Relaxed structures from a DFT study of interstitial H near the interface of HfO2 on Ge(001)

They can include metastable forms and reference structures, such as a clean host or a free molecule. Learned potentials proposed many of the starting structures, and made any amorphous part.

A periodic cell (Ge176H9Hf74O172, charge +1), relaxed in HSE06:
431
Lattice="11.3521 11.3521 0 -11.3521 11.3521 0 -0.0988 -0.4446 27.7928" pbc="T T T"
Ge -0.271 8.814 0.441
Ge 0.326 2.347 0.494
Ge -3.153 5.476 0.532
Ge -5.421 7.938 0.468
Ge 5.815 7.947 0.512
Ge 0.39 13.824 0.517
Ge -0.249 20.064 0.497
Ge -8.709 11.322 0.64
Ge 2.665 11.397 0.61
Ge -3.26 16.87 0.594
Ge 3.262 4.956 0.678
Ge 8.805 11.241 0.659
Ge -2.597 11.306 0.682
Ge -6.269 14.569 0.676
Ge 5.132 14.59 0.675
Ge 3.335 16.344 0.671
Ge -1.503 7.012 1.665
Ge -4.262 9.781 1.736
Ge 7.073 9.769 1.703
Ge -1.554 18.348 1.711
Ge 1.43 4.023 1.943
Ge 4.167 6.876 1.943
Ge -7.17 12.689 1.931
Ge 4.213 12.722 1.93
Ge 4.259 18.24 1.929
Ge 1.284 9.926 1.979
Ge 1.493 15.446 1.975
Ge 1.3 21.2 2.02
Ge -1.293 1.352 2.086
Ge -1.261 12.743 2.06
Ge -4.464 15.434 2.087
Ge 6.929 15.479 2.068
Ge -0.054 5.584 3.154
Ge -2.849 8.396 3.246
Ge -5.687 11.219 3.21
Ge 5.672 11.216 3.195
Ge -0.064 16.941 3.174
Ge 2.753 8.408 3.259
Ge 2.809 19.733 3.274
Ge -2.89 19.756 3.258
Ge -2.86 14.093 3.357
Ge 8.484 14.095 3.352
Ge 5.591 5.595 3.483
Ge 0 11.271 3.53
Ge -8.587 13.992 3.455
Ge 2.801 14.017 3.462
Ge 5.642 16.956 3.492
Ge -0.002 22.588 3.531
Ge -1.444 4.22 4.703
Ge 1.349 6.968 4.662
Ge -7.11 9.83 4.684
Ge 4.228 9.832 4.664
Ge -4.271 12.605 4.699
Ge 7.073 12.608 4.691
Ge -1.446 15.57 4.716
Ge 1.368 18.311 4.662
Ge 4.179 4.121 4.813
Ge 7.058 7.044 4.773
Ge -4.253 7.053 4.779
Ge -1.483 9.796 4.764
Ge 9.848 9.79 4.768
Ge 4.214 15.485 4.814
Ge -9.952 12.65 4.92
Ge 1.417 12.67 4.915
Ge 2.76 5.59 6.145
Ge -0.029 8.378 6.134
Ge -5.681 14.054 6.136
Ge 5.681 14.051 6.139
Ge 2.77 16.926 6.139
Ge -0.028 19.73 6.115
Ge -0.048 2.799 6.19
Ge -2.838 5.62 6.173
Ge -5.7 8.456 6.162
Ge 5.625 8.456 6.163
Ge -8.483 11.217 6.213
Ge -2.88 11.239 6.164
Ge 2.873 11.219 6.21
Ge 8.461 11.246 6.163
Ge -0.046 14.146 6.194
Ge -2.858 16.977 6.163
Ge -4.272 4.157 7.538
Ge -7.155 7.008 7.524
Ge -4.281 15.514 7.541
Ge 1.382 21.147 7.544
Ge -1.479 1.345 7.563
Ge 1.381 4.212 7.608
Ge -1.424 7.016 7.615
Ge 4.183 7.016 7.553
Ge 1.396 9.793 7.558
Ge -4.279 9.858 7.597
Ge 7.057 9.861 7.592
Ge -7.073 12.674 7.605
Ge -1.469 12.687 7.569
Ge 4.29 12.669 7.604
Ge 1.392 15.551 7.603
Ge -1.429 18.371 7.591
Ge -0.032 -0.099 8.933
Ge -5.725 5.583 8.922
Ge 5.626 5.589 8.943
Ge -0.025 11.243 8.949
Ge -2.853 2.792 8.995
Ge 2.841 2.785 8.977
Ge -0.015 5.618 9.049
Ge -8.57 8.393 8.97
Ge 2.785 8.408 9.022
Ge -2.834 8.47 9.014
Ge 8.52 8.478 8.997
Ge -5.666 11.263 9.024
Ge 5.688 11.265 9.042
Ge -2.853 14.14 8.987
Ge 2.844 14.116 8.974
Ge -0.017 16.967 9.01
Ge 1.384 1.34 10.303
Ge -4.306 7.017 10.31
Ge 7.065 7.029 10.311
Ge -7.143 9.818 10.334
Ge 1.406 12.669 10.32
Ge -1.421 4.187 10.434
Ge 4.226 4.221 10.443
Ge 4.223 9.841 10.393
Ge -4.25 12.719 10.401
Ge 7.126 12.709 10.417
Ge -1.397 15.535 10.407
Ge 4.23 15.563 10.414
Ge 1.357 7.047 10.502
Ge -1.402 9.879 10.476
Ge 9.947 9.891 10.462
Ge 1.362 18.392 10.451
Ge -5.756 8.375 11.728
Ge -8.551 11.277 11.679
Ge -2.827 17.037 11.721
Ge 0.023 2.714 11.791
Ge -2.861 5.695 11.752
Ge 5.654 8.405 11.758
Ge 2.794 11.283 11.765
Ge -5.684 14.108 11.807
Ge 0.042 14.062 11.775
Ge 5.68 14.121 11.785
Ge 2.739 16.936 11.847
Ge 2.761 5.612 11.899
Ge -2.791 11.38 11.852
Ge 8.603 11.391 11.889
Ge 0.012 19.838 11.941
Ge -0.01 8.49 11.999
Ge -4.362 9.936 13.012
Ge -4.112 4.103 13.115
Ge 7.061 9.947 13.078
Ge -7.218 12.703 13.113
Ge 4.187 12.744 13.141
Ge -4.097 15.467 13.092
Ge -7.177 6.975 13.225
Ge 1.315 4.165 13.273
Ge 4.214 7.041 13.253
Ge -9.864 9.978 13.274
Ge -1.336 12.758 13.338
Ge 1.338 15.513 13.277
Ge -1.436 18.373 13.303
Ge -1.282 1.389 13.417
Ge -1.513 7.05 13.359
Ge 1.475 9.957 13.365
Ge -5.509 5.61 14.343
Ge -5.434 17.035 14.297
Ge -5.888 11.177 14.422
Ge 5.536 11.237 14.448
Ge -0.554 5.129 14.501
Ge -3.306 8.391 14.521
Ge 8.246 8.398 14.514
Ge -2.266 14.682 14.545
Ge -0.538 16.461 14.497
Ge 2.659 2.591 14.613
Ge -2.27 3.334 14.562
Ge -8.206 8.754 14.582
Ge 3.253 8.833 14.65
O -4.645 7.174 14.692
O 6.868 7.218 14.7
Ge 2.668 13.941 14.661
Ge 0.27 11.58 14.817
Ge -10.976 11.521 14.876
O -6.995 9.99 15.235
O 4.39 10.12 15.241
H -5.082 11.867 15.531
O 1.513 12.764 15.466
O 1.593 1.397 15.557
H 6.336 11.93 15.563
O -7.543 14.529 15.732
H -0.1 5.409 15.929
H -0.072 16.713 15.916
O -5.415 16.591 16.01
O -5.527 5.231 16.076
O -3.769 8.934 16.146
O 3.549 14.158 16.147
O -2.741 3.106 16.243
O 2.762 8.443 16.236
O 8.127 8.833 16.24
O -2.701 14.393 16.228
O 2.519 19.768 16.153
O 3.147 5.749 16.322
O -0.499 11.055 16.267
O 3.018 16.918 16.342
O -0.324 22.13 16.262
O -2.926 6.043 16.687
O -2.788 17.292 16.687
Hf 6.714 7.116 16.842
Hf -4.815 7.176 16.878
O -0.025 19.213 17.013
O 5.236 8.266 17.122
O -6.524 7.976 17.308
Hf 4.06 4.388 17.376
O 0.443 8.084 17.431
O 2.136 10.677 17.412
O -7.109 12.031 17.385
Hf -3.843 15.541 17.448
Hf 1.894 18.209 17.398
Hf -3.826 4.275 17.496
Hf 2.109 6.972 17.53
Hf -7.297 9.798 17.531
O -9.25 10.597 17.53
O -3.272 11.911 17.544
O 4.398 11.936 17.508
O 8.112 11.89 17.515
O -5.565 14.408 17.471
O -1.653 8.886 17.616
O 5.797 14.44 17.558
Hf 4 15.72 17.564
Hf 2.505 12.656 17.657
Hf 4.065 9.765 17.767
O 2.269 3.265 17.869
O 0.324 5.72 17.901
Hf 0.186 10.017 17.943
O -5.33 10.368 17.864
Hf -8.995 12.568 17.892
O 0.332 16.948 17.893
Hf -1.411 6.931 18.017
Hf -5.201 12.497 18.002
Hf 0.322 20.998 17.951
Hf -3.294 9.899 18.067
Hf 8.1 9.861 18.104
Hf 6.278 12.554 18.112
O 2.21 14.651 18.149
Hf -1.432 17.983 18.21
O 5.902 5.686 18.342
O 6.208 10.379 18.33
O -5.399 5.641 18.442
Hf -1.601 1.482 18.546
O 7.771 7.74 18.536
O -3.748 7.803 18.55
O 0.457 12.41 18.564
Hf -1.676 12.893 18.562
O 0.451 1.207 18.669
O 9.929 10.73 18.672
O 2.878 8.309 18.834
O -0.898 3.457 18.864
O 2.862 5.518 18.864
O 7.999 14.044 18.936
O -3.384 14.102 18.93
O -0.902 14.774 18.89
O 2.878 17.02 18.884
O 1.912 19.658 18.854
O -2.841 5.294 19.01
O -3.003 16.601 18.97
Hf 0.957 4.22 19.079
O -1.525 10.85 19.08
O -1.124 19.737 19.189
Hf 0.879 15.584 19.308
O -7.371 9.872 19.579
O 1 10.097 19.829
O 4.193 10.145 19.809
O 2.896 12.505 19.751
O -5.682 12.265 19.899
O -8.559 12.425 19.89
O 4.272 15.067 19.927
Hf -4.514 17.828 19.935
Hf -4.464 6.502 19.962
O -1.115 7.094 19.956
O -3.806 10.285 20.04
O 5.928 12.374 20.046
O -7.106 15.03 19.96
O 0.653 21.605 20.012
O 8.001 10.093 20.175
O -1.002 17.177 20.156
Hf -2.333 3.88 20.424
Hf -2.279 15.34 20.45
O -1.384 1.507 20.6
O -5.388 8.168 20.59
O 6.038 8.192 20.578
Hf 1.06 12.09 20.572
O -1.634 12.958 20.624
O 1.185 2.96 20.705
Hf -8.948 9.085 20.701
Hf 2.654 9.111 20.735
Hf 9.92 9.714 20.687
Hf -5.707 10.261 20.744
Hf 0.917 0.914 20.84
Hf 3.408 5.374 20.833
Hf 5.999 10.286 20.821
O 1.103 14.111 20.84
Hf 3.452 16.766 20.849
O 1.24 5.518 20.867
Hf 4.428 13.384 20.939
Hf -6.956 13.398 21.004
O 1.333 16.672 21.016
Hf -2.161 10.793 21.099
O -3.536 5.316 21.311
O -3.474 16.811 21.33
O 3.309 18.7 21.338
O 5.384 5.75 21.424
O 3.375 7.295 21.375
O -0.906 4.569 21.63
O -5.967 5.801 21.557
Hf -0.339 6.768 21.699
O -1.973 9.011 21.893
O -1.963 19.525 21.887
O 2.041 10.845 21.988
O -0.91 15.352 22.019
Hf -0.475 17.868 21.988
O 0.705 19.599 21.955
O -3.184 2.999 22.141
O 0.89 8.34 22.083
O -7.275 9.552 22.061
O -9.479 10.805 22.081
O -0.413 11.355 22.149
O -3.352 14.46 22.092
O 4.18 9.496 22.187
O 10.667 10.892 22.23
O -6.087 11.732 22.338
Hf 5.147 7.72 22.424
Hf -6.255 7.768 22.425
O 5.354 11.659 22.404
Hf 0.853 3.937 22.476
O 7.998 11.483 22.511
O -3.185 11.758 22.512
O -8.293 13.113 22.47
O 3.172 13.131 22.525
O 5.403 14.4 22.539
O 2.863 4.456 22.568
Hf 9.389 12.776 22.613
O -6.141 14.538 22.629
Hf 1.089 15.182 22.62
O 3.11 15.727 22.556
O -4.722 9.405 22.686
Hf -4.626 15.879 22.749
Hf -4.583 4.474 22.798
O 6.712 9.198 22.825
O 0.25 1.911 22.884
Hf -1.734 13.4 22.862
O -1.848 6.725 23.092
Hf 0.548 9.913 23.3
O 6.696 6.646 23.408
O -4.53 6.904 23.401
Hf -7.879 11.228 23.393
Hf 3.58 11.214 23.368
Hf 0.57 21.052 23.41
Hf -2.978 8.416 23.498
O 0.272 13.5 23.537
O 0.717 17.041 23.512
O -1.851 17.656 23.508
O 0.372 5.662 23.611
Hf 8.328 8.102 23.71
Hf -4.724 11.212 23.888
Hf 6.691 11.113 23.999
Hf 3.896 14.534 23.976
Hf -7.721 14.571 24.003
O -8.924 9.616 24.216
O 4.541 7.465 24.345
O 2.332 9.81 24.294
O -6.777 7.404 24.355
O -1.062 9.157 24.375
O -1.048 20.252 24.41
O -1.425 3.387 24.472
O -1.997 14.768 24.498
O 1.581 3.6 24.553
O -3.652 4.784 24.577
Hf -1.651 5.412 24.614
O 9.732 12.265 24.627
O 5.166 16.039 24.63
O -6.483 10.458 24.7
O -2.065 12.374 24.679
O 1.938 15.027 24.671
O 4.894 10.416 24.77
O -8.624 12.685 24.838
O -4.18 15.916 24.762
Hf 0.683 1.695 24.921
O 4.574 4.72 24.946
O 8.026 9.86 24.947
O -3.419 9.957 24.898
O 3.142 12.742 24.949
O 7.135 12.917 24.907
O -4.721 12.948 24.955
O -10.96 10.998 25.057
O 0.283 11.246 25.077
Hf -5.187 6.324 25.238
Hf -2.147 16.702 25.219
Hf 5.922 6.235 25.327
Hf 1.147 13.074 25.301
O -3.021 7.141 25.426
Hf 1.398 5.656 25.472
Hf 1.396 17.004 25.47
O -3.352 18.351 25.524
Hf -7.737 8.771 25.604
Hf 3.573 8.823 25.576
Hf 9.819 10.469 25.617
Hf -1.615 10.668 25.586
O 2.137 7.424 25.73
Hf -2.625 2.345 25.793
Hf -3.147 13.705 25.779
O 2.154 18.777 25.78
O -0.432 5.764 26.136
H -2.737 7.578 26.23
O -0.413 17.009 26.163
O -6.039 7.815 26.619
O -0.391 2.212 26.652
O 5.131 7.769 26.682
O -0.174 13.826 26.683
O 2.399 4.765 26.942
H 0.326 8.014 26.928
O 2.627 16.212 26.885
O 8.679 11.788 26.973
O -2.843 11.915 27.041
O -2.829 15.438 27.015
H 0.377 19.236 27.011
O -2.801 3.867 27.112
H -5.876 13.746 27.061
H 5.5 13.771 27.053
O 3.269 9.89 27.249
O -8.056 9.861 27.255
O -4.516 6.103 27.519
O 9.915 9.631 27.612
O -1.528 9.709 27.558
O 1.534 12.221 27.596
O -9.924 12.07 27.696
O -4.729 17.384 27.658

A periodic cell (Ge176H9Hf74O172, net moment 1 μB), relaxed in HSE06:
431
Lattice="11.3521 11.3521 0 -11.3521 11.3521 0 -0.0988 -0.4446 27.7928" pbc="T T T"
Ge -0.297 8.874 0.409
Ge -0.283 20.192 0.411
Ge 0.426 2.473 0.497
Ge -3.184 5.552 0.509
Ge -5.55 7.895 0.495
Ge 5.893 7.981 0.491
H -3.157 8.828 0.452
Ge 0.424 13.824 0.492
Ge -3.156 16.904 0.516
Ge -8.637 11.408 0.6
Ge -2.573 11.438 0.635
Ge 2.709 11.406 0.604
Ge 8.751 11.366 0.65
Ge 3.34 5.034 0.678
Ge -6.212 14.618 0.668
Ge 5.138 14.608 0.674
Ge 3.323 16.357 0.673
Ge -4.09 9.638 1.534
Ge -1.527 7.076 1.657
Ge 7.102 9.817 1.716
Ge -1.506 18.414 1.664
Ge 1.316 9.917 1.946
Ge -7.106 12.738 1.933
Ge 4.23 12.739 1.943
Ge 1.312 21.274 1.942
Ge -1.241 1.415 2.042
Ge 1.516 4.095 1.971
Ge 4.252 6.922 1.956
Ge 1.497 15.446 1.978
Ge -4.379 15.487 2.038
Ge 6.97 15.48 2.044
Ge 4.192 18.223 2
Ge -1.229 12.802 2.073
Ge -0.044 5.622 3.126
Ge -5.638 11.227 3.185
Ge 5.688 11.237 3.211
Ge -0.044 16.982 3.154
Ge -2.848 19.786 3.246
Ge -2.828 2.763 3.349
Ge -2.842 8.403 3.287
Ge 2.788 8.424 3.254
Ge 2.774 19.785 3.268
Ge -2.833 14.135 3.365
Ge -11.329 11.274 3.496
Ge 0.021 11.268 3.497
Ge -8.526 14.031 3.466
Ge 2.814 14.031 3.47
Ge -5.681 16.969 3.47
Ge 5.668 16.954 3.485
Ge 1.37 6.98 4.648
Ge -1.415 4.247 4.697
Ge 4.244 9.849 4.673
Ge -7.093 9.855 4.663
Ge -4.246 12.622 4.689
Ge 7.107 12.624 4.693
Ge -1.419 15.607 4.716
Ge 1.371 18.34 4.668
Ge -4.25 7.057 4.797
Ge 7.11 7.069 4.774
Ge -1.465 9.814 4.768
Ge -7.106 15.501 4.81
Ge 4.239 15.492 4.821
Ge -1.462 21.168 4.757
Ge -9.92 12.671 4.901
Ge 1.423 12.669 4.907
Ge 2.788 5.596 6.128
Ge -0.012 8.383 6.129
Ge -5.651 14.061 6.145
Ge 5.701 14.052 6.149
Ge 2.789 16.946 6.137
Ge -0.019 19.741 6.136
Ge -0.03 2.804 6.181
Ge -2.827 5.621 6.178
Ge -5.709 8.463 6.163
Ge 5.651 8.463 6.157
Ge -8.47 11.227 6.21
Ge 2.878 11.225 6.214
Ge -2.865 11.256 6.167
Ge 8.489 11.25 6.163
Ge -0.032 14.156 6.188
Ge -2.829 16.992 6.179
Ge -7.148 7.016 7.55
Ge 4.207 7.016 7.542
Ge -1.453 1.343 7.569
Ge -4.254 4.155 7.552
Ge 1.413 4.204 7.592
Ge -1.41 7.015 7.611
Ge -9.946 9.796 7.561
Ge 1.405 9.792 7.56
Ge -4.273 9.86 7.591
Ge 7.079 9.861 7.592
Ge -7.052 12.672 7.604
Ge -1.456 12.697 7.574
Ge 4.297 12.669 7.609
Ge -4.253 15.516 7.55
Ge 1.411 15.556 7.599
Ge -1.412 18.374 7.619
Ge -5.715 5.577 8.939
Ge 5.635 5.58 8.939
Ge -0.018 -0.11 8.952
Ge -2.84 2.776 9.006
Ge 2.85 2.765 8.98
Ge 0.002 5.597 9.028
Ge -8.558 8.396 9.013
Ge 2.797 8.394 9.01
Ge -2.828 8.465 9.009
Ge 8.522 8.47 9.015
Ge -0.018 11.239 8.951
Ge -5.659 11.256 9.036
Ge 5.692 11.254 9.039
Ge -2.841 14.134 9.006
Ge 2.85 14.116 8.984
Ge 0.001 16.951 9.031
Ge 1.407 1.314 10.328
Ge -4.286 7.007 10.321
Ge 7.064 7.009 10.323
Ge 1.406 12.664 10.328
Ge -1.382 4.158 10.432
Ge 4.236 4.202 10.434
Ge -7.126 9.824 10.385
Ge 4.225 9.822 10.386
Ge -4.237 12.7 10.419
Ge 7.116 12.698 10.421
Ge -1.383 15.511 10.433
Ge 4.237 15.553 10.437
Ge 1.37 7.021 10.48
Ge -1.4 9.87 10.476
Ge 9.952 9.873 10.479
Ge 1.369 18.375 10.483
Ge -2.821 5.665 11.734
Ge -2.821 17.019 11.733
Ge 0.036 2.669 11.82
Ge -5.721 8.37 11.758
Ge 5.63 8.37 11.76
Ge -8.556 11.263 11.757
Ge 2.795 11.261 11.756
Ge 0.036 14.02 11.819
Ge -5.678 14.1 11.811
Ge 5.676 14.1 11.813
Ge 2.748 5.566 11.885
Ge -2.775 11.363 11.879
Ge 8.577 11.365 11.883
Ge 2.749 16.919 11.885
Ge 0.001 8.457 11.969
Ge 0.001 19.81 11.971
Ge -4.077 4.085 13.104
Ge -4.303 9.899 13.065
Ge 7.048 9.9 13.066
Ge -4.078 15.438 13.1
Ge -7.155 6.975 13.242
Ge 4.196 6.974 13.242
Ge -7.194 12.716 13.164
Ge 4.158 12.714 13.162
Ge 1.327 4.131 13.303
Ge -1.459 6.997 13.34
Ge -9.886 9.923 13.338
Ge 1.465 9.923 13.337
Ge 1.327 15.483 13.302
Ge -1.459 18.349 13.341
Ge -1.318 1.34 13.414
Ge -1.318 12.691 13.412
Ge -5.442 5.636 14.297
Ge -5.441 16.988 14.295
Ge -5.851 11.164 14.426
Ge 5.499 11.163 14.426
Ge -0.546 5.085 14.527
Ge -3.162 8.357 14.545
Ge 8.19 8.357 14.543
Ge -0.547 16.435 14.525
Ge -2.261 3.292 14.58
Ge -8.177 8.732 14.631
Ge 3.173 8.731 14.63
Ge -2.263 14.643 14.575
Ge 2.612 2.53 14.688
O -4.571 7.208 14.694
O 6.78 7.208 14.691
Ge 2.612 13.882 14.686
Ge 0.257 0.077 14.911
Ge 0.256 11.43 14.912
O -6.987 10.006 15.212
O 4.363 10.005 15.211
O 1.47 1.329 15.514
O 1.471 12.682 15.514
H -5.031 11.818 15.554
H 6.318 11.818 15.554
O -5.488 5.187 16.002
H -0.1 5.337 15.956
O -5.484 16.538 15.999
H -0.102 16.686 15.955
O -7.846 14.185 16.131
O 3.511 14.188 16.125
O -8.762 8.444 16.228
O 2.588 8.441 16.226
O -3.36 8.803 16.246
O 7.991 8.803 16.244
O -2.707 3.019 16.265
O -0.466 10.769 16.334
O 10.887 10.768 16.332
O -2.714 14.37 16.259
O 2.998 5.618 16.368
O 2.996 16.972 16.365
O -2.892 5.929 16.676
O -2.892 17.283 16.671
Hf -4.78 7.104 16.85
Hf 6.572 7.105 16.847
O 0.016 7.886 17.008
O 0.016 19.24 17.004
O -6.387 8.08 17.158
O 4.964 8.08 17.155
O -7.039 11.889 17.336
O 4.311 11.888 17.335
Hf 1.816 6.887 17.427
Hf 1.816 18.241 17.426
Hf -3.888 4.171 17.464
Hf -7.339 9.809 17.548
Hf 4.012 9.807 17.549
O -9.282 10.64 17.525
O 2.069 10.639 17.521
O -3.276 11.837 17.508
O 8.075 11.84 17.505
O -5.599 14.37 17.506
O 5.756 14.37 17.505
Hf -3.89 15.524 17.458
Hf 3.954 4.381 17.562
Hf 3.956 15.734 17.556
Hf -8.946 12.649 17.722
Hf 2.404 12.647 17.722
O 0.242 5.623 17.917
O 0.241 16.976 17.913
Hf 0.24 9.687 18.041
Hf -5.155 12.448 17.968
Hf 6.195 12.446 17.965
Hf 0.239 21.04 18.041
O 2.18 3.317 18.118
O 2.18 14.669 18.11
Hf -1.536 6.692 18.177
Hf -3.193 9.806 18.163
Hf 8.159 9.808 18.159
O -5.263 10.283 18.197
O 6.089 10.282 18.193
Hf -1.537 18.046 18.172
O -5.533 5.62 18.349
O 5.814 5.62 18.347
Hf -1.639 1.534 18.54
O -3.78 7.706 18.523
O 7.569 7.706 18.521
Hf -1.639 12.883 18.541
O 0.474 1.202 18.576
O 0.473 12.553 18.576
O -1.515 8.601 18.778
O -1.516 19.955 18.772
O 2.776 5.66 18.9
O 1.85 8.31 18.89
O -1.512 10.877 18.889
O 9.84 10.879 18.882
O 2.777 17.012 18.895
O 1.842 19.662 18.893
O -0.921 3.466 18.973
O -3.057 5.248 18.966
O -3.341 14.06 18.96
O 8.012 14.06 18.965
O -0.922 14.818 18.966
O -3.06 16.601 18.959
Hf 0.88 4.257 19.296
Hf 0.879 15.607 19.289
O -7.418 9.866 19.561
O 3.938 9.868 19.562
O -8.487 12.47 19.753
O 2.863 12.469 19.751
Hf -4.594 6.436 19.926
O -5.625 12.32 19.86
O 5.728 12.318 19.858
O -7.124 15.112 19.869
O 4.228 15.111 19.863
Hf -4.598 17.788 19.922
O 0.624 10.215 20.038
O 0.61 21.566 20.044
O -3.634 10.177 20.134
O 7.722 10.177 20.131
O -1.137 6.13 20.178
O -1.14 17.484 20.171
Hf -2.31 4.029 20.467
O -5.399 8.161 20.523
O 5.949 8.159 20.52
Hf -2.312 15.385 20.459
O -1.309 1.376 20.615
Hf -5.639 10.238 20.563
Hf 5.719 10.237 20.567
O -1.309 12.731 20.614
Hf 0.981 0.847 20.657
Hf -8.948 9.097 20.745
Hf 2.407 9.098 20.741
Hf 0.979 12.197 20.66
O 1.231 2.868 20.831
O 1.233 14.221 20.823
Hf 3.385 16.786 20.846
Hf 3.384 5.433 20.852
Hf -6.94 13.44 20.898
Hf 4.411 13.439 20.891
O 1.228 5.437 21.014
Hf -1.83 10.426 21.001
Hf 9.53 10.431 20.993
O 1.227 16.791 21.006
O -3.53 5.436 21.331
O 3.333 7.355 21.34
O -3.532 16.79 21.325
O 3.334 18.707 21.339
O -6.003 5.784 21.466
O 5.348 5.784 21.469
O -0.914 3.92 21.917
Hf -0.384 6.75 21.936
O -1.824 8.597 21.915
O -0.914 15.274 21.906
Hf -0.384 18.106 21.927
O -1.818 19.952 21.905
O -7.181 9.552 22.027
O 4.17 9.552 22.027
O -9.339 10.839 21.988
O 2.013 10.837 21.99
O -3.303 14.384 22.049
O -3.302 3.028 22.055
O 0.884 8.325 22.122
O 0.886 19.68 22.126
O -5.929 11.67 22.22
O 5.424 11.67 22.219
O -0.438 11.234 22.346
Hf -6.196 7.762 22.402
Hf 5.153 7.763 22.402
O 10.912 11.238 22.353
O -2.993 11.512 22.373
O 8.36 11.512 22.372
O 3.031 4.387 22.53
O -8.14 13.101 22.479
O 3.212 13.096 22.473
O -6.019 14.498 22.493
O 5.333 14.495 22.486
O 3.029 15.737 22.521
Hf 1.005 3.9 22.625
Hf 1.003 15.256 22.616
O -4.603 9.216 22.748
O 6.746 9.221 22.733
Hf -1.688 13.226 22.74
Hf -1.688 1.868 22.75
Hf -4.598 4.504 22.766
Hf -4.597 15.86 22.763
Hf -7.71 11.229 23.291
Hf 3.645 11.225 23.291
O 0.343 2.073 23.404
O -1.818 6.457 23.365
O -4.594 6.696 23.374
O 6.758 6.701 23.37
Hf 0.604 9.884 23.437
O 0.346 13.427 23.389
O -1.82 17.81 23.35
Hf 0.597 21.238 23.443
O 0.637 5.73 23.521
O 0.633 17.084 23.516
Hf 8.38 8.216 23.644
Hf -2.973 8.215 23.659
Hf -4.563 11.16 23.746
Hf 6.791 11.163 23.742
Hf -7.499 14.561 23.97
Hf 3.851 14.557 23.959
O -6.753 7.5 24.33
O 4.604 7.5 24.334
O -8.921 9.875 24.298
O 2.438 9.863 24.297
O -1.814 3.414 24.431
O -1.019 9.085 24.433
O -1.804 14.778 24.421
O -1.024 20.43 24.431
O -6.359 10.435 24.621
O 4.996 10.437 24.62
O 9.292 12.347 24.622
O -2.047 12.362 24.61
O 1.872 3.703 24.666
O -3.974 4.547 24.725
O -4.626 12.975 24.748
O 1.872 15.058 24.659
O -3.969 15.907 24.722
O 4.886 16.081 24.747
O 4.891 4.733 24.761
O 6.719 12.974 24.753
O -3.368 9.909 24.9
O 7.976 9.899 24.888
O -8.246 12.761 24.914
O 3.104 12.762 24.91
Hf -1.992 5.389 25.067
O -11.061 11.219 25.127
O 0.308 11.228 25.108
Hf -1.985 16.748 25.057
Hf 1.133 1.73 25.238
Hf 1.133 13.091 25.225
Hf -5.282 6.301 25.286
Hf 6.081 6.313 25.285
Hf 1.445 5.733 25.448
Hf 1.445 17.087 25.44
O -3.244 7.004 25.469
O -3.234 18.366 25.454
Hf -7.688 8.872 25.556
Hf 3.672 8.872 25.563
Hf 9.717 10.644 25.585
Hf -1.618 10.664 25.573
Hf -3.098 13.809 25.625
Hf 8.249 13.799 25.634
O 2.185 7.524 25.692
O 2.171 18.882 25.675
O -0.361 5.748 26.154
O -0.357 17.103 26.151
O -0.143 2.469 26.669
O -6.162 7.78 26.657
O 5.239 7.818 26.654
O -0.141 13.822 26.666
O 2.581 4.961 26.93
H 0.266 8.034 26.892
O -2.722 15.492 26.944
O 2.586 16.323 26.928
H 0.298 19.383 26.895
O -2.728 4.128 26.952
O 8.504 11.938 26.992
O -2.834 11.997 26.976
H -5.844 13.784 27.045
H 5.501 13.773 27.05
O -7.973 9.939 27.241
O 3.386 9.945 27.247
O -4.713 6.008 27.604
O 9.855 9.772 27.58
O -1.402 9.89 27.578
O -9.779 12.223 27.603
O 1.573 12.225 27.608
O -4.64 17.431 27.622
